DFT results

At the PBEsol level, NiAl (CsCl structure) Σ3 (111)[11̄0] STGB containing P substituted for Al (1.76 solute atoms/nm²) (remark: not checked against measurements) shows a segregation energy at the most favourable site relative to the corresponding bulk NiAl site, negative if bound of -0.52 eV.